Simulation summary

Compound	Space group	System	Theory	Remark	Result
reaction Ru(EtCp)2* → Ru(cyclo[C(CHCH3)CHCHCHCH])(EtCp)* + H* on Ru(0001)	-	-	harmonic transition-state theory on rev-vdW-DF2	this method missed its lab check on barriers	log10 of the forward rate constant in s⁻¹ (200 °C) 10.0; log10 of the forward rate constant in s⁻¹ (300 °C) 10.5; log10 of the forward rate constant in s⁻¹ (400 °C) 10.9; log10 of the backward rate constant in s⁻¹ (300 °C, per site at unit coverages) -7.9; log10 of the reaction probability per collision from the gas (300 °C) 0.0
interstitial molecular O2 in amorphous In-Ga-Zn-O with In:Ga:Zn of 5:1:6	-	at a site beside a void where it rests at charge 0 as a triplet O2 molecule, with O bonded to Zn at 2.33 Å, and O bonded to In at 2.56 Å	HISS	a learned potential made the glass; not checked against measurements, and a related check on crystals missed; one site in one model; includes a lasting rearrangement of the glass	transition level below conduction band (0/-1) 1.12 eV; transition level below conduction band (-1/-2) 0.91 eV
MoH2_ads on molybdenum (321)	-	-	RPBE//rev-vdW-DF2	the same calculation in rev-vdW-DF2 missed its lab check	formation energy (against Mo(s) and H2(g)) -0.60 eV
hydroxylated α-Al2O3(0001), with 15.3 bridging OH per nm²	-	band of the bend of OH bonded to two Al (the highest in wavenumber of 3 such; one mode per cell) at the reacting site before the step O-H* + SiCl4 → O-SiCl3* + HCl, 1.4 nm² cell	GGA-PBEsol	such values missed their lab check in r2SCAN+rVV10	harmonic wavenumber 913 cm-1
dissociative electron ionisation of an isolated SiHF2Br molecule giving neutral SiF2Br, H⁺ and 2 outgoing electrons	-	-	r2SCAN-D4//ωB97X-D3(BJ)	not checked against measurements	thermochemical threshold energy at 0 K 17.45 eV
decomposition of surface-bound CH2CO to surface-bound CH2C and oxygen adatom on Co(0001)	-	-	harmonic transition-state theory on RPBE//rev-vdW-DF2	-	log10 of the forward rate constant in s⁻¹ (200 °C) 3.3; log10 of the forward rate constant in s⁻¹ (300 °C) 5.0; log10 of the forward rate constant in s⁻¹ (400 °C) 6.2; log10 of the backward rate constant in s⁻¹ (300 °C, per site at unit coverages) -0.3; log10 of the reaction probability per collision from the gas (300 °C) -9.5
O vacancy near the amorphous ZrO2/amorphous Al2O3 interface	-	0.3 Å deep in the a-Al2O3 layer measured from interface 2, bonded to 1 Al and 2 Zr	TASK	one site in one model; one charge is only metastable; the defect moves or rebonds away from this site; not converged with the cell's size; a lower structure may be missing; the same calculation in HSE06 missed its lab check	transition level above valence band of amorphous ZrO2 (+2/+1) 5.69 eV
Ta	Im-3m	under a constant hydrostatic tension of 2 GPa, in tension along [100], other stresses relaxed, stress and strain counted from the hydrostatic state	r²SCAN	-	volume change (at 1% tensile strain) 0.2 %; volume change (at 2.5% tensile strain) 0.6 %; volume change (at 5% tensile strain) 1.3 %; volume change (at 7.5% tensile strain) 2.0 %; volume change (at 10% tensile strain) 2.7 %; volume change (at 12.5% tensile strain) 3.3 %
a-In-Zn-O (cation ratio In:Zn = 1:1)	-	O atom (bonded to 3 In and 1 Zn; 3.52 Å from the defect) at an O vacancy (charge +2; the missing O was bonded to 4 In; nearest metals In at 2.1 Å, In at 2.3 Å, In at 2.3 Å, In at 2.6 Å and Zn at 3.0 Å)	LAK on r2SCAN geometries	such values missed their lab check; a learned potential made the glass	quadrupole coupling C_Q of ¹⁷O -2.46 MHz
InGaZnO4 (amorphous)	-	O atom (bonded to 2 In, 1 Ga and 1 Zn at 1.84 to 2.35 Å), pristine, quenched model 7	r²SCAN	such values missed their lab check; a learned potential made the glass	quadrupole coupling C_Q of ¹⁷O -2.62 MHz; field-gradient asymmetry η 0.87
one Ga atom on free-standing graphene with a divacancy whose 4 rim atoms are alternately substituted by N and O	-	-	RPBE on r2SCAN+rVV10 geometries	the same calculation in r2SCAN+rVV10 missed its lab check	binding energy (at its deepest site, against the free atom, positive if bound) 1.87 eV; energy relative to the free atom (at the transition state for passing through) 0.49 eV; energy relative to an adatom on the pristine sheet (at its deepest site) -1.39 eV; energy relative to an adatom on the pristine sheet (at the transition state for passing through) 0.97 eV
Ta(HBr)NBr4 adsorbed on N-terminated ε-TaN(10-11)	-	-	optB88-vdW//rev-vdW-DF2	the same calculation in rev-vdW-DF2 missed its lab check	formation energy (against Ta(s), HBr(g), NH3(g) and H2(g)) -8.11 eV
gas-phase dissociative ionization e⁻ + InCl3(NCMe) → InCl2(NCMe)⁺ + Cl + 2 e⁻	-	NCMe: acetonitrile	B2GP-PLYP-D3(BJ)//ωB97X-D3(BJ)	not checked against measurements	thermochemical threshold energy at 0 K 10.60 eV
tetragonal SrTiO3	-	vacancy-H pair (Va_Sr–H_i), charge 0, spin 1/2, about C1 symmetry, nucleus: O with 2 Ti at 2.06 to 2.09 Å and 2 Sr at 2.69 to 2.78 Å, with the most spin	HSE	this charge is never the stable one; some of the distortion may be the host's own	isotropic ¹⁷O hyperfine coupling a -44.0 MHz; axial ¹⁷O hyperfine coupling b (A∥ = a + 2b) -118 MHz; quadrupole coupling eQVzz/h of ¹⁷O -13.8 MHz; field-gradient asymmetry η 0.26; net spin on the atom (in its Voronoi cell) 0.802 electrons; net s spin on the atom (in its PAW sphere) 0.011 electrons
surface decomposition of SiBr2* to SiBr* + Br* on the Si termination of NbSi2(10-12)	-	-	RPBE//rev-vdW-DF2	-	activation barrier from the adsorbed reactant 0.12 eV; energy of the transition state relative to the gas-phase reactant -1.16 eV
Si	Fd-3m, no. 227	pulled along [111] under a steady isostatic pressure of 4 GPa, otherwise free to deform, stress and strain zeroed after pressurization	r²SCAN	-	shortest Si-Si distance (among the unstrained crystal's neighbours, at the highest stress) 2.35 Å; longest Si-Si distance (among the unstrained crystal's neighbours, at the highest stress) 2.75 Å
surface reaction SiClF2_ads → SiF2_ads + Cl_ads on NiSi(010) terminated by both Ni and Si atoms (axis convention b < a < c)	-	-	rev-vdW-DF2	this method missed its lab check	activation barrier from the adsorbed reactant 0.11 eV
bare Rh(111)	-	surface Rh atom (bonded to 9 Rh, and to Cl of the adsorbate; level with the adsorbate-free surface's top heavy atom; one of 2 alike) beside reacted AlCl3 (split into AlCl2 (on Rh) and Cl (on Rh)), coverage 1.01 per nm²	r2SCAN on r2SCAN+rVV10 geometries	other products may be lower	Bader charge of Rh (ground state) 0.06 e; Bader charge of Rh (with the core hole, counting its charge) -0.06 e
a regular O atom near the interface of amorphous SiO2 on β-Ga2O3(-201)	-	1.3 Å into the amorphous SiO2 from interface 2, total charge +1, reaction: among the atoms of O-H, a step that breaks Ga-O, Ga-O and O-H and forms O-H	HSE	one path at one site in one model; a more direct path may be much lower; not checked against measurements	forward barrier 0.76 eV
reaction Ir(acac)(CO)2(g) + 2 AlI3(g) → IrAl(s) + Al(acac)I2(g) + 2 CO(g) + 2 I2(g)	-	acac: acetylacetonate	CCSD(T) with measured sublimation enthalpies and rev-vdW-DF2's formation energy of the solid	-	reaction enthalpy at 298 K 0.80 eV
ordered Hf0.5Zr0.5O2	Pc, no. 7	Pt-on-Hf substitution, total magnetic moment 0 μB for q = 0 and 1 μB for q = -1	DD-r2SCAN + one-dimensional multiphonon theory with HSE06 coupling	the host also self-traps holes; other routes probably dominate; depends on where the coupling is taken; such values missed their lab check badly, and real capture can be far faster	direct multiphonon capture cross-section at 300 K (hole capture at charge -1) 6e-20 cm²
monoclinic (P21/c) ZrO2 with Ge on 18.8% of the cation sites	-	stress-free, one quasi-random Zr26Ge6O64 cell	r2SCAN+rVV10	the monoclinic phase is strongly distorted	mean Born effective charge of Ge 4.30 e; mean Born effective charge of Zr 5.26 e; mean Born effective charge of O -2.54 e
LaF3(0001) slab	-	ligand transfer F* + SiCl2(CH3)2 → Cl* + SiFCl(CH3)2, which hands Cl to a top La atom (originally bonded to 9 F), 1.33 nm² slab cell	HSE06-D3(BJ)//r2SCAN+rVV10	r2SCAN+rVV10 missed its lab check on barriers; other bonds change too	activation barrier (from the adsorbed state) 0.65 eV; transition-state energy (relative to the separated reactants) -0.13 eV; reverse barrier (from the adsorbed products) 1.34 eV; overall barrier (largest rise from any state to a later one, desorption included) 0.86 eV
barium-doped ZrO2 in the polar Pca2_1 phase, Ba on 3.12% of cation sites with compensating V_O on 1.56% of O sites	-	polar-phase (001) in-plane lattice, ε∥ = -3%, this phase in its lowest-energy epitaxial orientation, single quasirandom Zr31BaO63 supercell	HSE06 on r2SCAN+rVV10 geometries	not checked against measurements	computed band gap (counting any defect levels) 5.3 eV